Simulation summary

Within r2SCAN+rVV10, C24H28N4O4 (space group P-1) is found to have an electrons per atom (filled shells, C 2p) of 2.8, a band centre from the valence band top (filled shells, C 2p) of -5.18 eV, an electrons per atom (filled shells, H 1s) of 0.7, a band centre from the valence band top (filled shells, H 1s) of -5.53 eV, an electrons per atom (filled shells, O 2p) of 4.3 and a band centre from the valence band top (filled shells, O 2p) of -3.95 eV.
Within r2SCAN, Co₃Tb₂Si₅ (space group Ibam, No. 72) is found to have an electrons per atom (filled shells, Tb 5d) of 2.5, a band centre from the Fermi level (filled shells, Tb 5d) of -3.09 eV, an electrons per atom (filled shells, Co 3d) of 8.0, a band centre from the Fermi level (filled shells, Co 3d) of -1.86 eV, an electrons per atom (filled shells, Si 3p) of 2.8 and a band centre from the Fermi level (filled shells, Si 3p) of -3.85 eV.
Within r2SCAN, Rb4AgZn3F12 (space group Im-3m) is found to have an electrons per atom (filled shells, F 2p) of 5.8 and a band centre from the Fermi level (filled shells, F 2p) of -3.21 eV.
Within r2SCAN, IrRhNiTa (space group Pmmm, No. 47) is found to have an electrons per atom (filled shells, Ta 5d) of 3.8, a band centre from the Fermi level (filled shells, Ta 5d) of -3.77 eV, an electrons per atom (filled shells, Ni 3d) of 8.7, a band centre from the Fermi level (filled shells, Ni 3d) of -2.19 eV, an electrons per atom (filled shells, Rh 4d) of 8.3 and a band centre from the Fermi level (filled shells, Rh 4d) of -3.30 eV.